AgGe$_{2}$As$_{3}$ (No. 9) by DFT (r2SCAN) => C$_{44}$ 22.1 GPa, C$_{55}$ 21.8 GPa, C$_{66}$ 33.5 GPa, C$_{15}$ 7.3 GPa, C$_{25}$ -6.6 GPa, C$_{35}$ -0.3 GPa
Sr$_{4}$AgZn (No. 123) by DFT (r2SCAN) => C$_{11}$ 37.9 GPa, C$_{12}$ 10.9 GPa, C$_{13}$ 9.6 GPa, C$_{33}$ 29.3 GPa, C$_{44}$ 10.2 GPa, C$_{66}$ 8.3 GPa